Computed values

compound  space group  case  functional  decomposition energy for Se(s) loss [eV per Se atom]  first-stage gravimetric selenium release capacity [%]
RbNb3Se3  P21/m  species: Se  r2SCAN meta-GGA  1.91  21.9